Calculated properties

## AlB2-type BaGa2 (space group P6/mmm)
r2SCAN+SOC results
cell volume per atom: 29 A^3/atom

## CoCu2Al4 (space group R-3m, rhombohedral)
DFT-HSE06 results
computed bandgap: 0.0 eV

## BeZn2Se2Te (space group P3m1, trigonal)
DFT-HSE06 results
average electron effective mass: 0.16 m_e

## HfSn4Se7Te3 (space group P3m1)
DFT (LDA) results
electronic density of states near the Fermi level (within about 0.4 eV): 0.282 states/eV per atom

## Cs2CeI6 (space group Fm-3m, cubic)
DFT-PBEsol results
volumetric mass density: 4.788 g/cm3
average nearest-neighbor distance: 3.247 Å
unit-cell edge length a: 11.74 Å
mean Ce-site bond distance (CN = 6): 2.988 Å

## ordered Sn0.5Ge0.5Se (space group Pmn21, orthorhombic), uniaxial [100] strain of +1%
r2SCAN+rVV10 results
computed bandgap: 0.8 eV

## Rb2CaMgSb2 (space group P-4m2, tetragonal)
vdW-DF3-opt2 results
cell volume per atom: 36 A^3/atom

## KCl3 (space group R-3m, rhombohedral)
DFT-PBEsol results
c-axis lattice parameter: 20.85 Å
volumetric mass density: 1.574 g/cm3
average nearest-neighbor distance: 2.496 Å

## LaHfNO2 (space group Imma, orthorhombic), pressurized to 2.5 GPa
SevenNet-0 (machine-learned potential) results
cell volume per atom: 14 A^3/atom

## ordered ZnS0.625Se0.25Te0.125 (space group P3m1, trigonal), +0.75% (0001) biaxial strain
PET-OMAD-S (machine-learned potential) results
strain energy: 1.002 meV atom⁻¹
mean biaxial stress (tension positive): 1.006 GPa

## Fe6Ga2N (space group Fm-3m)
mTASK results
magnetic moment per atom: 1.8 μ_B/atom

## PbBeZn2S4 (space group P3m1, trigonal)
r2SCANh results
computed bandgap: 1.1 eV